First-principles data

The band of the Si-O stretch of OH bonded to Si and Zr (one mode per cell) at the reacting site after the step O-SiMe3* + ZrCl4 → O-ZrCl3* + SiMe3Cl (earlier: SiMe3(NMe2) binds at O-H and loses NMe2 as HNMe2) on hydroxylated α-cristobalite SiO2(101) (single silanols, 4.9 OH/nm²) (supercell cross-section 1.6 nm²) was studied in r²SCAN+rVV10 (remark: the product may have lower forms), where its average interatomic distance in the bonds that stretch equals 1.671 Å and its bond-projected interatomic force constant in Cartesian coordinates equals 19.4 eV/Å².
The band of the Hf-O stretch of O bonded to Hf and Si (mixed with the bend of SiH bonded to Hf and two O; the lower in wavenumber of 2 such; one mode per cell) at the reacting site after the step O-H* + SiH3(NSi2H6) → O-SiH3* + disilazane on hydroxylated m-HfO2(-111) with 2.3 terminal and 2.3 bridging OH groups per nm² (supercell cross-section 1.3 nm²) was studied in GGA-PBEsol (remark: the product may have lower forms), where its average interatomic distance in the bonds that stretch equals 2.031 Å.